[DFT-HSE06] (11-20) CoNi2Zn surface (R-3m), d_slab = 7.5 Å (remark: doubtful: the run may have ended in a false, metastable or unconverged electronic or spin state): magnetic moment = 0.89 μB/atom
[SCAN] ordered Ge0.2Si0.8C (C2), neutral interstitial lithium, 40 atoms per supercell, pure elements as reference (remark: doubtful: it includes the strain energy of another functional's geometry): formation energy = 2.29 eV
[DFT-PBEsol] Mg2Cd2Se3Te (R3m) (remark: without LO-TO splitting): highest zone-center phonon = 292 cm-1
[DFT (LDA)] (001) MoInO4 surface (P21/c), d_slab = 7.3 Å: largest spin moment on one atom = 0.000 μB
[DFT-r2SCAN] (110) TiRh5Ga4 surface (P4/mmm), d_slab = 6.2 Å: mean distance to the nearest neighbour = 2.569 Å, distance between the film's outermost nuclei = 4.569 Å, shortest distance between two atoms = 2.526 Å
[DFT-r2SCAN] Au4Ag2Cd3 (C2/m): density of states within about 0.4 eV of the Fermi level = 0.263 states/eV per atom
[PET-MAD-S 1.6 (machine-learned potential)] enargite-type Cu3SbS4, substitutional germanium on the antimony site, 1 of 4 replaced: substitution energy = -0.99 eV
[mBEEF] L12-ordered Au3Cu, substitutional antimony on the gold site, 1 of 24 replaced (remark: doubtful): density of states within about 0.4 eV of the Fermi level = 0.314 states/eV per atom
[PBEsol+D3(BJ)] SnAsTe3 (P21/m): density of states within about 0.2 eV of the Fermi level = 0.426 states/eV per atom
[DFT-r2SCAN] Sc3Ir2Ga4 (C2/m), (110) surface, 7.8 Å film: surface energy = 1.67 J/m2
[optB88-vdW] (10-11) Ni3Cu2 surface (R-3m), d_slab = 8.5 Å: density of states within about 0.2 eV of the Fermi level = 1.201 states/eV per atom, spin polarisation near the Fermi level = -67.78 %, largest spin moment on one atom = 0.672 μB
[DFT-r2SCAN] Ga6NSbP2As2 (Pm): formation energy = -0.29 eV/atom